Formula & Space group & System & Method & Remark & Ionization potential [eV] \\
\hline
monoclinic In3P2As & C2 & (100) surface plane, 18.9 Å film & HSEsol & - & 5.43 \\
Rb2NiCl5 & I4mm & (100) surface, 17.6 Å film & vdW-DF2 & - & 6.71 \\
orthorhombic GaAl2PAs2 & Immm & (100) surface plane, 3.6 Å film & vdW-DF3-opt2 & - & 5.08 \\
tetragonal Cs2MgI4 & I4/mmm & (100) surface plane, 8.7 Å film & hybrid DFT (HSE06) & - & 5.61 \\
rhombohedral InAlO3 & R3c & (11-20) surface plane, 7.7 Å film & hybrid DFT (HSE06) & - & 7.49 \\
rhombohedral Sc2In3N5 & R3m & (11-20) surface plane, 5.2 Å film & DFT-PBEsol & - & 4.46 \\
rhombohedral TaVMo2O11 & R3m & isolated sheet, 2 layers & HSE06+D3 & doubtful & 9.91 \\
K2NiO2 & - & thin film exposing the (110) face, about 11 Å thick & N12-SX & - & 5.18 \\
arsenopyrite-type FeAsTe & - & (010) surface plane, 9.1 Å film & EV93 & - & 4.59 \\
tetragonal BaAgBi & P4/nmm & (100) surface plane, 7.5 Å film & hybrid DFT (HSE06) & - & 3.60 \\
trigonal LaAlWO6 & P312 & (11-20) surface plane, 5.1 Å film & DFT (r2SCAN) & - & 7.65 \\
rhombohedral LaOH & R-3m & (11-20) surface plane, 8.0 Å film & hybrid DFT (HSE06) & - & 4.72 \\
MgBi2O6 & P42/mnm & (001) surface, 14.7 Å film & MVS & - & 7.00 \\
tetragonal zirconium titanate (ZrTiO4) & P-421m & (100) surface plane, 7.1 Å film & DFT-PBEsol & - & 7.50 \\
Cs2RbScF6 & - & (110) film, about 13 Å thick (on the ordered crystal's own axes) & DFT (LDA) & - & 7.33 \\
In2SSe2 & - & Te substituting for Se (site 1 of 2) in a sheet, 1 in 8 & TASK & - & 6.17 \\
In2AlAsSb2 & I-4m2 & (100) surface, 4.4 Å film & r2SCAN+rVV10 & - & 5.08 \\
Hf3TiS8 & R-3m & sheet, 3 layers & HSE06+D3 & - & 6.81 \\
Pb3Sn2Se4Te & R3m & (11-20) surface, 8.6 Å film & hybrid DFT (HSE06) & - & 4.79 \\
orthorhombic MgZnSe2 & Pna21 & (110) surface plane, 10.7 Å film & GAM & - & 5.57 \\
orthorhombic CaBiO2I & Cmcm & (110) surface plane, 20.9 Å film & DFT (r2SCAN) & - & 5.57 \\
monoclinic Ga3Al2Sb5 & C2 & (100) surface plane, 4.8 Å film & HISS & - & 4.72 \\
ScSe2 & - & (001) film, about 10 Å thick, with Te for the outermost Se & TASK & - & 4.36 \\
monoclinic RbAgHgTe2 & C2/m & (100) surface plane, 13.7 Å film & mBEEF & - & 4.18 \\